formula & case & functional & remark & result \\
\hline
Pca2_1 ZrO$_{2}$ (111) slab in vacuum (10 cation layers) & polar axis ∥ c, H$_{2}$O adsorbed on both sides (4 per side per 46 Å² cell), the positive side losing 1 H⁺ per cell to the negative side & r²SCAN+rVV10 & not checked against measurements & interlayer spacing between cation layers 1 and 2 (numbered from the positively polarized surface) 2.948 Å; interlayer spacing between cation layers 2 and 3 (numbered from the positively polarized surface) 2.958 Å; interlayer spacing between cation layers 3 and 4 (numbered from the positively polarized surface) 2.963 Å; interlayer spacing between cation layers 4 and 5 (numbered from the positively polarized surface) 2.966 Å; interlayer spacing between cation layers 5 and 6 (numbered from the positively polarized surface) 2.965 Å; interlayer spacing between cation layers 6 and 7 (numbered from the positively polarized surface) 2.965 Å \\
substrate-free ultrathin film of anatase-type TiO$_{2}$ (parent space group I41/amd, (100) orientation, 8 cation layers) & -2% equibiaxial strain, adsorbate-free & r²SCAN+rVV10 & not checked against measurements & mean interplanar spacing of cation planes 1 and 2 over both film surfaces, indexed from each surface inwards 1.677 Å; mean interplanar spacing of cation planes 2 and 3 over both film surfaces, indexed from each surface inwards 2.100 Å; mean interplanar spacing of cation planes 3 and 4 over both film surfaces, indexed from each surface inwards 1.794 Å; mean interplanar spacing of cation planes 4 and 5 over both film surfaces, indexed from each surface inwards 2.029 Å \\
a free-standing (111) film of 5 cation layers cut from non-polar orthorhombic (Pbcn) HfO2 & indexed on a 4.9 × 5.7 × 5.2 Å cell, in-plane lattice relaxed, with areas as cut, bare & r²SCAN+rVV10 & not checked against measurements; the film left that phase as it relaxed, and what it became depends on the search & mean interplanar spacing of cation planes 1 and 2 over both film surfaces, indexed from each surface inwards 2.830 Å; mean interplanar spacing of cation planes 2 and 3 over both film surfaces, indexed from each surface inwards 2.849 Å \\
Pca2_1 Hf$_{0.5}$Zr$_{0.5}$O$_{2}$ (101) slab in vacuum (8 cation layers) & [001] polar axis, Hf and Zr on alternating atomic planes, H$_{2}$O adsorbed on both surfaces at 1 per 37 Å² each & r²SCAN+rVV10 & not checked against measurements; it may have no barrier to the lower form; only metastable & interlayer spacing between cation layers 1 and 2 (numbered from the positively polarized surface) 1.506 Å; interlayer spacing between cation layers 2 and 3 (numbered from the positively polarized surface) 1.947 Å; interlayer spacing between cation layers 3 and 4 (numbered from the positively polarized surface) 1.789 Å; interlayer spacing between cation layers 4 and 5 (numbered from the positively polarized surface) 1.857 Å; interlayer spacing between cation layers 5 and 6 (numbered from the positively polarized surface) 1.837 Å; interlayer spacing between cation layers 6 and 7 (numbered from the positively polarized surface) 1.903 Å \\
a free-standing (010) film of 10 cation layers cut from β (C2/m) Ga2O3 & indexed on a 12.2 × 3.0 × 5.8 Å cell, with 3 HF taken up on each face per 69 Å² cell & r²SCAN+rVV10 & not checked against measurements & mean interplanar spacing of cation planes 1 and 2 over both film surfaces, indexed from each surface inwards 1.420 Å; mean interplanar spacing of cation planes 2 and 3 over both film surfaces, indexed from each surface inwards 1.575 Å; mean interplanar spacing of cation planes 3 and 4 over both film surfaces, indexed from each surface inwards 1.499 Å; mean interplanar spacing of cation planes 4 and 5 over both film surfaces, indexed from each surface inwards 1.533 Å; mean interplanar spacing of cation planes 5 and 6 over both film surfaces, indexed from each surface inwards 1.509 Å \\
freestanding AlN thin film with (0001) orientation and 6 cation layers derived from the wurtzite structure (P63mc) & 2×2 surface unit cell, area 33 Å², 3 Cl⁻ added to the positively charged face and an equal number of H⁺ to the negatively charged face & r²SCAN+rVV10 & not checked against measurements & interlayer spacing between cation layers 1 and 2 (numbered from the positively polarized surface) 2.516 Å; interlayer spacing between cation layers 2 and 3 (numbered from the positively polarized surface) 2.495 Å; interlayer spacing between cation layers 3 and 4 (numbered from the positively polarized surface) 2.496 Å; interlayer spacing between cation layers 4 and 5 (numbered from the positively polarized surface) 2.496 Å; interlayer spacing between cation layers 5 and 6 (numbered from the positively polarized surface) 2.500 Å \\
freestanding (100)-oriented film of rocksalt GaN (Fm-3m, 5 cation layers thick) & before adsorption & r²SCAN+rVV10 & not checked against measurements & mean interplanar spacing of cation planes 1 and 2 over both film surfaces, indexed from each surface inwards 2.054 Å; mean interplanar spacing of cation planes 2 and 3 over both film surfaces, indexed from each surface inwards 2.116 Å \\
free-standing α-Al$_{2}$O$_{3}$(10$\bar{1}$0) slab (corundum, R$\bar{3}$c) with 4 cation layers & indexed with a = 4.8 Å, b = 4.8 Å, c = 13.0 Å, no adsorbates & r²SCAN+rVV10 & not checked against measurements; the film left that phase as it relaxed, and what it became depends on the search & mean interplanar spacing of cation planes 1 and 2 over both film surfaces, indexed from each surface inwards 1.318 Å; mean interplanar spacing of cation planes 2 and 3 over both film surfaces, indexed from each surface inwards 1.698 Å \\